perovskite zinc metagermanate (Pnma) by r²SCAN -> modulus of elasticity in shear 117 GPa, Young's modulus of elasticity 302 GPa, Poisson ratio 0.28, density 6.67 g/cm^3, bulk modulus 232 GPa, universal anisotropic index 0.04
Ta2WGa2 (P4/mbm) by r²SCAN -> modulus of elasticity in shear 112 GPa, Young's modulus of elasticity 286 GPa, Poisson ratio 0.28, density 14.3 g/cm^3, bulk modulus 215 GPa, universal anisotropic index 0.78
tetragonal Fe$_{2}$Si (diiron silicide) (P4/mmm) by r²SCAN -> modulus of elasticity in shear 113 GPa, Young's modulus of elasticity 292 GPa, Poisson ratio 0.29, density 7.26 g/cm^3, bulk modulus 229 GPa, universal anisotropic index 0.18 [experiment: Fe2Si (phase not stated): density = 7 g/cm³]
Pd2Ag3Au2 (C2/m) by r²SCAN -> modulus of elasticity in shear 37.9 GPa, Young's modulus of elasticity 104 GPa, Poisson ratio 0.37, density 13.3 g/cm^3, bulk modulus 139 GPa, universal anisotropic index 1.1
Pd5CuSn2 (Pbam) by r²SCAN -> modulus of elasticity in shear 47.6 GPa, Young's modulus of elasticity 130 GPa, Poisson ratio 0.36, density 11 g/cm^3, bulk modulus 160 GPa, universal anisotropic index 0.49
trigonal Ca-Mg-Ag-Al compound CaMgAg$_{2}$Al$_{2}$ (P$\bar{3}$m1) by r²SCAN -> modulus of elasticity in shear 33.0 GPa, Young's modulus of elasticity 83.3 GPa, Poisson ratio 0.26, density 4.42 g/cm^3, bulk modulus 53.9 GPa, universal anisotropic index 0.66
hexagonal yttrium iron telluride (Y$_{6}$FeTe$_{2}$) (P$\bar{6}$2m) by r2SCAN+rVV10 -> modulus of elasticity in shear 30.7 GPa, Young's modulus of elasticity 78.5 GPa, Poisson ratio 0.28, density 5.78 g/cm^3, bulk modulus 58.2 GPa, universal anisotropic index 0.99
monoclinic Ca$_{2}$HgO$_{2}$Cl$_{2}$ (C2/m) by r²SCAN -> modulus of elasticity in shear 19.7 GPa, Young's modulus of elasticity 52.2 GPa, Poisson ratio 0.32, density 4.39 g/cm^3, bulk modulus 45.9 GPa, universal anisotropic index 2.3
triclinic Mn$_{3}$GeS$_{7}$ (P1) by r2SCAN+rVV10 -> modulus of elasticity in shear 18.0 GPa, Young's modulus of elasticity 45.1 GPa, Poisson ratio 0.25, density 3.38 g/cm^3, bulk modulus 22.9 GPa, universal anisotropic index 6.3
tetragonal Hf-Rh-Ga compound HfRh$_{4}$Ga$_{3}$ (P4/mmm) by r²SCAN -> modulus of elasticity in shear 72.1 GPa, Young's modulus of elasticity 194 GPa, Poisson ratio 0.34, density 11.5 g/cm^3, bulk modulus 208 GPa, universal anisotropic index 0.80
rhombohedral Sr-Pd-Sn compound Sr$_{2}$Pd$_{3}$Sn (R$\bar{3}$m) by r²SCAN -> modulus of elasticity in shear 25.2 GPa, Young's modulus of elasticity 68.3 GPa, Poisson ratio 0.35, density 7.71 g/cm^3, bulk modulus 76.4 GPa, universal anisotropic index 1.1
W3CrB4 (Amm2) by r²SCAN -> modulus of elasticity in shear 207 GPa, Young's modulus of elasticity 512 GPa, Poisson ratio 0.24, density 13.4 g/cm^3, bulk modulus 322 GPa, universal anisotropic index 0.15
tetragonal Ti-Cu-Au compound Ti$_{3}$Cu$_{2}$Au$_{2}$ (I4/mmm) by r²SCAN -> modulus of elasticity in shear 71.0 GPa, Young's modulus of elasticity 185 GPa, Poisson ratio 0.30, density 10.3 g/cm^3, bulk modulus 157 GPa, universal anisotropic index 1.1
hexagonal AuTi$_{4}$N$_{2}$S (P$\bar{6}$m2) by r²SCAN -> modulus of elasticity in shear 91.9 GPa, Young's modulus of elasticity 238 GPa, Poisson ratio 0.29, density 7.31 g/cm^3, bulk modulus 190 GPa, universal anisotropic index 0.02
ScMn3Rh3P4 (P-6m2) by r²SCAN -> modulus of elasticity in shear 83.5 GPa, Young's modulus of elasticity 209 GPa, Poisson ratio 0.25, density 6.96 g/cm^3, bulk modulus 140 GPa, universal anisotropic index 0.02
tetragonal Hf-Mo-Au compound Hf$_{2}$MoAu (P4/mmm) by r²SCAN -> modulus of elasticity in shear 53.0 GPa, Young's modulus of elasticity 143 GPa, Poisson ratio 0.35, density 14.4 g/cm^3, bulk modulus 159 GPa, universal anisotropic index 0.06